crystal, space group, case, theory, remark, result
Ba1 S4 Sr3, "P6_3/mmc, no. 194", -, DFT-PBEsol, -, formation energy -2.07 eV per atom
Ca1 Co1 Ge2 Ni1, "I-4m2, no. 119", "(100) slab, 7.9 Å film", DFT-HSE06, doubtful: it includes the strain energy of another functional's geometry, surface energy γ 1.28 J m⁻²